First-principles data

B2H6 adsorbed on hydroxylated monoclinic HfO2(001), with 7.6 bridging OH per nm², coverage 0.95 per nm², reacted: 1 of its B on 1 O, 1 of its H on 1 Hf, rearranged, and in the adsorbate 1 B-H bond opened by RPBE-D3//r2SCAN+rVV10 (remark: not checked against measurements; other products may be lower) → reactive adsorption energy relative to the gas-phase molecule (negative = exothermic) -0.79 eV
Mo (Im-3m), C-O pair (interstitial C and interstitial O), 108-site supercell, 2.90 Å apart, sharing 1 host neighbour, C beside 6 Mo, O beside 5 Mo by r2SCAN → V_rel(pair) − ΣV_rel(isolated defects) -0.5 Å3, maximum host-atom displacement 0.41 Å, Bader charge on C -1.48 e, minimum C-Mo distance 1.97 Å, Bader charge on O -1.26 e, minimum O-Mo distance 1.96 Å
zinc-blende BP (F-43m), Br on P's site by r2SCAN with HSE06 band edges → zero-phonon line energy E_ZPL for capture of an electron by the defect with charge +2 1.09 eV
pristine (0001) face of the α polymorph of Al₂O₃, ordered monolayer of the thiol C18H38S (R-SH → RS* + H*, R = octadecyl, H* on a surface anion), 2.56 molecules per nm², 1 per cell by BEEF-vdW on rev-vdW-DF2 geometries (remark: not checked against measurements) → reaction energy per molecule relative to the uncoated surface and gas-phase molecules (negative = favorable) -2.39 eV